First-principles data

| Formula | Theory | Shortest bond from adsorbate C to surface Mo [Å] | Shortest bond from adsorbate H to surface Mo [Å] | Longest C-C bond length within the adsorbate [Å] | Longest C-H bond length within the adsorbate [Å] |
|---|---|---|---|---|---|
| cyclic adsorbate cyclo[C(CH₂CH₃)CH₂CH₂CH₂CH₂CH₂] on a Mo(321) slab | rev-vdW-DF2 | 2.33 | 1.96 | 1.54 | 1.19 |